Computed values

With HSE06 on r2SCAN geometries, we obtain for an O atom (bonded to 1 In, 2 Ga and 1 Zn; to 1 In, 1 Ga and 1 Zn without the defect; 3.62 Å from the defect) at an O vacancy holding one H (charge -1; as H on metal; the missing O was bonded to 1 In, 1 Ga and 2 Zn; nearest metals Zn at 1.3 Å, Ga at 1.9 Å, Zn at 1.9 Å, In at 2.6 Å and Ga at 3.2 Å) in amorphous InGaZnO4 cooled from the melt at 3 K/ps (remark: such values missed their lab check; a learned potential made the glass; it may ionize in a larger cell; metals trap two of the electrons, and in HSE06 such forms are almost never as stable as charge +1) a ¹⁷O C_Q of -2.73 MHz.

With HSE06 on r2SCAN geometries, we obtain for a Zn atom (bonded to 4 O; 3.91 Å from the defect) at interstitial H (charge -1; as a hydroxyl; nearest metals Zn at 2.4 Å, Ga at 2.6 Å, Zn at 2.6 Å, Ga at 2.6 Å and Zn at 3.0 Å) in amorphous Ga-Zn-O with Ga:Zn = 1:2 (remark: such values missed their lab check; a learned potential made the glass; metals trap two of the electrons, and in HSE06 such forms are almost never as stable as charge +1) a C_Q(⁶⁷Zn) of 40.1 MHz.

With r2SCAN+rVV10//rev-vdW-DF2, we obtain for Ir(CH2CHCH2)(CO)3 on H-precovered Ir(211) (5.5 H/nm²) (lateral cell area: 1.82 nm²) (remark: the same calculation in rev-vdW-DF2 missed its lab check on clean surfaces; an adsorbed state may be short-lived; it may split as it lands) an adsorption energy E_ads (negative = bound) of -3.69 eV and a weakening of adsorption relative to the clean surface (positive if weaker) of 1.02 eV.

With RPBE on r2SCAN geometries, we obtain for Re dissolved in NiSi2 (space group Fm-3m) (chemical-potential range limited by precipitation of the pure elements or by vacancies forming spontaneously, without other compounds as competing phases) (remark: not checked against measurements) an equilibrium interstitial diffusion activation energy Q in the Ni-rich limit, measured from its lowest-energy site of 4.55 eV and an equilibrium interstitial diffusion activation energy Q in the Si-rich limit, measured from its lowest-energy site of 5.49 eV.

Calculations on the reaction RuCp2(g) + 8/3 HCHO(g) → Ru(s) + 5 C2H2(g) + 8/3 CO(g) + 8/3 H2(g) with CCSD(T) with measured sublimation enthalpies yield an enthalpy of reaction at 298 K of 9.55 eV.

Calculations on cleavage along a (100) plane doped with Al at Mo sites in Mo (space group Im-3m) (aluminum sheet concentration 2.52/nm², equivalent to 1 in every 4 primitive planar cells, neutral supercell, split at an interlayer distance of 1.58 Å) with r2SCAN+rVV10 on r2SCAN geometries (remark: not checked against measurements; r2SCAN probably overstates the clean faces' magnetism) yield a W_sep(with Al) − W_sep(pure) per Al atom for rigid cleavage of -1.61 eV, a critical stress σc for rigid cleavage, estimated at the r²SCAN peak-stress opening of 42.3 GPa and a relative shift of the maximum traction from the pure-crystal value, estimated at the opening of maximum traction in r2SCAN of -5.2 %.

Calculations on a single Si atom adsorbed on Hf(0001) with GGA-PBEsol (remark: the same calculation in r2SCAN+rVV10 missed its lab check on barriers) yield a lowest hopping diffusion barrier of 0.191 eV.

Calculations on vacancy-compensated Nd-doped Pca2₁ HfO2, Nd on 6.25% of cation sites and vacancies on 1.56% of O sites ((111)-oriented film at +2% epitaxial strain, biaxial, one Hf30Nd2O63 special quasirandom structure, uniform switching through the t-phase) with r²SCAN (remark: the same calculation in r2SCAN+rVV10 missed its lab check; the tetragonal structure is no minimum here, so the path may pass by others; real films switch at far lower fields) yield an ideal coercive field from the steepest point of the switching energy profile, forward of 15.8 MV/cm and an Ec (intrinsic, max. path slope, backward) of 7.8 MV/cm.

With PBEsol on HSE06 geometries, we obtain for a complex of Nb substituting for Hf and a vacancy on the O sublattice in monoclinic HfO2 (space group P2_1/c) (charge 0, spin 1/2, on the O site with 4 Hf at a mean 2.20 Å, about C1 symmetry, nucleus: Hf with 6 O at 2.03 to 2.24 Å, 3.41 Å from the atom with the most spin) (remark: hardly checked against measurements for such a metal; the isotropic part lacks core polarization) an A_iso(¹⁷⁷Hf) of -4.90 MHz and a ¹⁷⁷Hf anisotropic hyperfine parameter b (A∥ = a + 2b) of 1.31 MHz.

With r²SCAN, we obtain for AlN constrained to the flat-layered hexagonal structure and containing 12.5% Ca on a cation basis plus compensating V_N on 4.17% of the N sublattice (zero external stress, random alloy modelled by one Al42Ca6N46 SQS) (remark: not checked against measurements) a cell length a of 3.359 Å and a lattice constant c of 4.280 Å.

Calculations on the aqueous conversion of [Pb(HPO4)(H2O)4] (roughly square pyramidal, singlet, ligand bound by 1 phosphoryl O, protonated at phosphoryl O) to [Pb(HPO4)(H2O)3] (pyramidal, with the ion at the apex, singlet, ligand bound by 1 phosphoryl O, protonated at phosphoryl O) (balanced by liquid water; ligand, in any protonation state: phosphate) with LC-ωPBE-D3(BJ)/SMD//B3LYP-D4 with no outer waters (remark: not checked against measurements) yield a standard-state Gibbs free energy change (25 °C) of -14.6 kJ/mol.

Calculations on the reaction Si-C + HBr → Si-Br + H-C of one molecule with one Si-C bond in hydrogenated amorphous silicon carbide (SiC:H) with 42% H (modelled as Si40C44H60) (at one 1.92 Å bond picked as typical, with the attacked Si bonded to 4 C, and the leaving C to 2 H and 2 Si at angles of 103°, 109° and 120° to the bond) with r2SCAN on r2SCAN+rVV10 geometries (remark: the same calculation in r2SCAN+rVV10 missed its lab check on reaction energies; the glass is a bond-switching model) yield a reaction energy relative to the gas-phase molecule and the pristine glass (negative = exothermic) of 2.62 eV.

Calculations on Si2H6 adsorbed on the F-precovered (14.5 nm⁻²), Si-terminated (112) surface of tetragonal WSi2 (lateral cell area: 1.24 nm²) with RPBE//rev-vdW-DF2 (remark: the same calculation in rev-vdW-DF2 missed its lab check on clean surfaces; the surface itself rearranges; the layer rearranges into a lower form than its reference; the layer has a lower arrangement that the search missed; may include a further rebuilding of the surface) yield an adsorption energy E_ads (negative = bound) of 0.15 eV and a weakening of adsorption relative to the clean surface (positive if weaker) of -0.06 eV.

With r2SCAN on HSE06 geometries, we obtain for C on N's site next to a vacancy of N in BN (space group F-43m) (charge +1, spin 1/2, about Cs symmetry, nucleus: B with 3 N at 1.48 to 1.49 Å, 2.92 Å from the atom with the most spin, mean of 2 alike) a CQ(¹¹B) of 3.49 MHz and a spin density integrated over the atom's Voronoi cell of 0.182 electrons.

With r2SCAN+rVV10, we obtain for the etch step SF6(g) → 2 F (each on 1 Ti) + SF4 (on 1 Ti), where the SF4 is held only through its F, with no bond from its S to the surface (SF6 breaking its S-F bond) on bare tetragonal SrTiO3(001), TiO2-ended (1.21 nm² cell) a F-S separation at the saddle point (bond broken in the reaction) of 1.89 Å and a lower bound on the barrier's imaginary frequency along the reaction coordinate at the transition state of 452 1/cm.

Calculations on an O atom (bonded to 3 In and 1 Zn; 2.57 Å from the defect) at an O vacancy with one H 3.7 Å away (charge +1; as H on metal; the missing O was bonded to 3 In and 1 Zn; the metals nearest to the vacant site are Zn at 1.6 Å, In at 2.1 Å, In at 2.6 Å, Zn at 3.0 Å and In at 3.0 Å) in amorphous In-Ga-Zn oxide (In:Ga:Zn = 5:1:3) with r²SCAN (remark: not checked against measurements; a learned potential made the glass; without the cell's charged background, about 0.2 eV higher per unit of positive charge; with the core hole its sign may differ) yield an O 1s XPS binding energy shift (initial-state approximation) referenced to the mean of all O sites in the defect-free film of 0.19 eV and a ΔEB(O 1s, initial state) with respect to the same site in the defect-free cell of 0.09 eV.

Calculations on Sn substituting for W in WC (space group P-6m2) with PBEsol on r2SCAN geometries (remark: not checked against measurements) yield a solution energy of Sn relative to bulk Sn and bulk W of 5.89 eV.

Calculations on Cd-doped wurtzite ZnO with Cd on 25% of cation sites ((0001) film, biaxial strain ε = -3%, one quasi-random cation arrangement in a Zn36Cd12O48 cell) with r2SCAN+rVV10 (remark: not checked against measurements) yield an open-circuit longitudinal sound velocity along the c axis of 6.42 km s⁻¹.

With r2SCAN on HSE06 geometries, we obtain for a complex of Ta substituting for Hf and interstitial H in ordered Hf0.5Zr0.5O2 (space group Pc) (polar orthorhombic phase, Hf and Zr in alternate (001) planes, charge +1, spin 1/2, about C1 symmetry, nucleus: Zr with 7 O at 2.04 to 2.25 Å, 3.46 Å from the atom with the most spin) (remark: not checked against measurements; this charge is never the stable one; the sign means little, as η is near 1) an e²qQ/h (⁹¹Zr) of -18.8 MHz.

With GGA-PBEsol, we obtain for Zr on Ag's site at the 1/2⟨110⟩ edge dislocation in Ag (space group Fm-3m) (Burgers vector 1/2⟨110⟩, line along ⟨112⟩, glide plane (111), one defect per 9.9 Å of line) a Zr nearest-neighbour distance at the dislocation core of 2.83 Å, a q_Löwdin(Zr) at the dislocation core of -0.17 e, a distance from the dislocation core center to the most stable site of 6.3 Å and a percentage excess in Voronoi volume at its preferred site in the pristine core of 5.7 %.

With ωB97M-V/SMD//B3LYP-D4 with no outer waters, we obtain for [Ru(C2O4)(OH)(H2O)3]⁻ in aqueous solution (octahedral, singlet, ligand bound by 2 carboxyl O; ligand, in any protonation state: oxalate) a HOMO energy of -7.020 eV, an E(LUMO) (may correspond to a diffuse state) of 0.682 eV, a ΔE_solv (continuum model) of -439.2 kJ/mol and a magnitude of the dipole moment with the center of mass as origin of 21.50 D.

With ωB97M-V//r2SCAN+rVV10, we obtain for the reaction In* + en(g) → In(en)* (en = ethylenediamine) at a top In atom (originally bonded to 3 O and 3 F) on fluorinated bixbyite In2O3(111), with 3.4 F per nm² (1.78 nm² cell) (remark: not checked against measurements) a reaction energy of ligand uptake of -1.65 eV.

Calculations on a C atom (in C4H12NO3Si; bonded to 3 H and C; C-C 1.52 Å) of the adsorbed product of the step O-SiH2(NEt2)* + O3 → O-SiH2(NEtCHMe-OOOH)* (earlier: SiH2(NEt2)2 binds at O-H and loses NEt2 as HNEt2) on low-cristobalite SiO2 (101) facet terminated by single silanols at 4.9/nm² (adsorbed at a surface density of 0.61 × 10¹⁴ per cm²) with r2SCAN+rVV10 (remark: the product may have lower forms) yield a C–H bond length of 1.09 Å and a Δz above the uppermost heavy atom of the adsorbate-free surface of 1.6 Å.

With r²SCAN, we obtain for Sc substituting for Y in rhombohedral YOF (space group R-3m) (remark: this charge state isn't settled) a nearest-neighbor Sc-O distance (charge state +3) of 2.06 Å, a Sc displacement from the ideal lattice site, charge state +3 of 0.50 Å, a nearest-neighbor Sc-O distance (charge state +2) of 2.05 Å, a Sc displacement from the ideal lattice site, charge state +2 of 0.40 Å, a nearest-neighbor Sc-O distance (charge state +1) of 2.08 Å and a Sc displacement from the ideal lattice site, charge state +1 of 0.17 Å.